We ran r²SCAN on C15 YFe2 and found that its lightness in the CIE L*a*b* color space is 81, its color coordinate a* is -1, its CIE 1976 b* coordinate is 9 and its CIELAB chroma C* is 9.
We ran r²SCAN on Mg2PtZn [Cmcm] and found that its lightness in the CIE L*a*b* color space is 86, its color coordinate a* is -3, its CIE 1976 b* coordinate is 4 and its CIELAB chroma C* is 5.
When Zr2V4Si3C3 [C2/c] is calculated with r²SCAN, the lightness in the CIE L*a*b* color space is 75, the color coordinate a* is 2, the CIE 1976 b* coordinate is 3 and the CIELAB chroma C* is 3.
We ran r²SCAN on Sc5Ru3 [P63/mcm] and found that its lightness in the CIE L*a*b* color space is 80, its color coordinate a* is 1, its CIE 1976 b* coordinate is -1 and its CIELAB chroma C* is 1.
We ran r2SCAN+rVV10 on CaHfBi2 [R3m] and found that its lightness in the CIE L*a*b* color space is 68, its color coordinate a* is -1, its CIE 1976 b* coordinate is -3 and its CIELAB chroma C* is 3.
We ran r²SCAN on FePt2Be [P4/mmm] and found that its lightness in the CIE L*a*b* color space is 79, its color coordinate a* is 1, its CIE 1976 b* coordinate is 0.00 and its CIELAB chroma C* is 1.
We ran r²SCAN on Y2RuPdGa4 [Amm2] and found that its lightness in the CIE L*a*b* color space is 76, its color coordinate a* is 0.00, its CIE 1976 b* coordinate is 3 and its CIELAB chroma C* is 3.
We ran r²SCAN on Pd3PtIn4 [R-3m] and found that its lightness in the CIE L*a*b* color space is 72, its color coordinate a* is 1, its CIE 1976 b* coordinate is 0.00 and its CIELAB chroma C* is 1.